At the HSE03 level, the (100) surface plane of Nb2CuSi2 (Immm, No. 71) (12.8 Å thick film) shows a workfunction of 4.26 eV. At the DFT (LDA) level, the (11-20) surface plane of Sc2SbTe (P6_3/mmc, No. 194) (10.2 Å thick film) (remark: doubtful: it includes the strain energy of another functional's geometry) shows a surface energy σ of 1.06 J m-2. At the DFT (LDA) level, ZrCr2Al4 (I4/mmm, No. 139) (remark: doubtful: the cells may differ in a second way, such as a distortion that only some of them made, so their differences needn't come from the stated change) shows an electronic density of states near the Fermi level (within about 0.4 eV) of 0.743 states/eV per atom. According to MACE-MPA-0 (machine-learned potential), the (11-20) surface plane of ordered ZnS0.75Te0.25 (R3m, No. 160) (7.8 Å thick film) has a surface energy σ of 0.25 J m-2.